First-principles data

Ca₂H₃Br (P3̄m1) was studied in DFT (PBEsol) (remark: doubtful: two programs disagree under PBEsol), where its extraordinary minus ordinary refractive index equals -0.187.
AuPdAgIn (Pmmm) was studied in DFT (PBEsol), where its average DOS within approximately ±0.2 eV of the Fermi level equals 0.413 states/eV per atom, its average vF equals 7.334 10⁵ m/s, its Hill-averaged shear modulus GH equals 33.56 GPa, its polycrystalline Young's modulus (Hill) equals 93.28 GPa, its Hill-averaged Poisson ratio equals 0.390 and its polycrystalline longitudinal sound velocity equals 3.799 km s⁻¹.
HfSi (P63/mmc) was studied in r²SCAN-L, where its average DOS within approximately ±0.2 eV of the Fermi level equals 0.167 states/eV per atom.
Within DFT (PBEsol), Mg₃HgZn₂Te₆ (P3m1) (remark: without LO-TO splitting) is found to have a top zone-centre optical mode of 283 1/cm.
GaAlNAs (P3m1) (pressure: 6 GPa) was studied in DFT (r2SCAN), where its average DOS within approximately ±0.2 eV of the Fermi level equals 0.108 states/eV per atom, its Drude ħω_p (rms average over x, y and z) equals 2.353 eV, its free-carrier plasma energy in the ab plane equals 2.556 eV, its unscreened plasma frequency along c equals 1.881 eV, its direction-averaged ρλ equals 49.92 10⁻¹⁶ Ω m² and its ρλ perpendicular to the c-axis equals 39.81 10⁻¹⁶ Ω m².
Within DFT (r2SCAN), RbNaCdF₆ (P312) is found to have a lowest zone-center optical phonon frequency (negative if imaginary) of 37.10 1/cm.
Within r²SCAN+SOC, CaZrIr₂ (P4/mmm) (-3% biaxial strain parallel to (001)) (remark: doubtful) is found to have an average vF of 7.014 10⁵ m/s.
Within DFT (r2SCAN), Mg6SeTe5 (R3) (+3% biaxial strain in the (10-10) plane) is found to have a V/N of 33.5 Å³ per atom.
Within AM05, LiZrIrSn (F4̄3m) (remark: without LO-TO splitting) is found to have a top zone-centre optical mode of 391 1/cm.
AlB2-type ZrB₂ was studied in hybrid DFT (HSE06) (remark: without LO-TO splitting), where its top zone-centre optical mode equals 800 1/cm.
ordered Sn₀.₁₂₅Ge₀.₈₇₅ (I4̄2m) was studied in DFT (r2SCAN), where its enthalpy of formation equals 0.35 eV atom⁻¹.
RuAsO₄ (I4₁md) was studied in BLYP+U, where its average DOS within approximately ±0.4 eV of the Fermi level equals 0.395 states/eV per atom.
Hf₂N₂S (I4/mmm) was studied in DFT (r2SCAN), where its max. Γ phonon freq. (computed cell) equals 800.5 1/cm.
Within optB88-vdW, ZrTiPbS₂ (Cmcm) is found to have an average DOS within approximately ±0.2 eV of the Fermi level of 0.679 states/eV per atom.
Rb2HOBr (P21/m) (+1% uniaxial strain along [001]) was studied in DFT (r2SCAN), where its longest Br–neighbour distance in the first coordination sphere equals 3.921 Å and its average transverse strain equals -0.312 %.
Within HSEsol, Ag2Tl (Cm) (on the lattice of Ag2Al) is found to have an average DOS within approximately ±0.2 eV of the Fermi level of 0.196 states/eV per atom.
Within MS2, AgTlI₂ (I4/mcm) (pressure: 4 GPa) is found to have a theoretical Eg (direct) of 1.241 eV.
TaPdZn2 (P4/mmm) was studied in DFT (r2SCAN), where its average DOS within approximately ±0.2 eV of the Fermi level equals 0.362 states/eV per atom, its average vF equals 5.849 10⁵ m/s, its Drude ħω_p (rms average over x, y and z) equals 5.393 eV, its free-carrier plasma energy in the ab plane equals 5.423 eV, its unscreened plasma frequency along c equals 5.331 eV and its direction-averaged ρλ equals 11.99 10⁻¹⁶ Ω m².
RbNa2SbO4 (I-42m) was studied in DFT-LDA, where its ε(0) equals 6.4.
Within vdW-DF3-opt1, Ag₂ZnSnS₄ (I4̄2m) (-0.5% biaxial strain parallel to (110)) is found to have a V/N of 22.4 Å³ per atom.
Within MACE-MPA-0 (machine-learned potential), WMnAl (I4mm) is found to have a bulk modulus of 189 GPa.
Within WC, PtPd2Cu (P4/mmm) is found to have a V/N of 14.1 Å³ per atom.
MgYPt₂ (Fm3̄m) was studied in DFT (r2SCAN), where its V/N equals 18.7 Å³ per atom.
Ni2In-type MnPtGa was studied in DFT (r2SCAN), where its enthalpy of formation equals -0.66 eV atom⁻¹.